DFT (PBEsol) predicts that barium strontium ruthenium oxide (BaSr2Ru3O9) (P4/mmm) (ε_biax = +0.8% in the (100) plane) has a magnetic moment of 0.3 μB per atom.
DFT (PBE) gives GeCTe4 (C2) (external pressure of 2 GPa) a density ρ of 5.793 g/cm^3, an average nearest-neighbor distance ⟨dNN⟩ of 2.306 Å, a d_min(Ge–first shell) of 2.628 Å, a maximum distance from Ge to its first-shell neighbors of 2.789 Å and a relative change in volume ΔV/V0 of -20.10 %.
DFT (PBE) gives the Hf-Co-Ga compound HfCoGa5 (P4/mmm) a density of electronic states g(E) within roughly 0.2 eV on either side of the Fermi level of 0.374 states/eV per atom.
AM05 predicts that galena (lead monosulfide) (external pressure of 2 GPa) has a calculated minimum direct band gap of 0.302 eV. Experimentally, PbS (rocksalt, Fm-3m) at ambient pressure has a smallest direct gap of 0.41 eV (300 K, direct).
DFT-LDA predicts that PbHgSTe (Pmm2) (remark: without LO-TO splitting) has a highest optical phonon frequency at Γ of 223 cm-1.
SevenNet-l3i5 (machine-learned potential) predicts that niobium cobalt nickel silicide (NbCo2NiSi2) (Pmn2_1) has a ΔHf of -0.6 eV per atom.
DFT (PBE) predicts that sodium cobalt palladium silicide (NaCoPd2Si2) (Imm2) has a cell length a of 6.948 Å, a b of 9.274 Å and a lattice parameter c of 5.804 Å.
DFT (PBEsol) gives magnesium zinc oxide (MgZnO2) (P-4m2) ((001) in-plane biaxial strain of +2.4%, no out-of-plane cell relaxation) a calculated electronic band gap of 1.8 eV. Experimentally, Mg0.5Zn0.5O (alloy) has a band gap of 4.5 eV (film, metastable solid solution).
r2SCAN meta-GGA gives Lu2Ge2O5 (P-3m1) (external pressure of 3 GPa) a V/N of 14 Å³/atom.
r2SCAN meta-GGA gives iron rhodium oxide (Fe2RhO4) (Fd-3m) a maximum local spin moment of 3.980 Bohr magnetons.
HSE06@PBE predicts that CsP4F13 (I-4) has a calculated minimum direct band gap of 6.296 eV.
PET-OMat-S (machine-learned potential) gives vacancy-ordered double perovskite rubidium hexachlorohafnate a ΔHf of -2.2 eV per atom.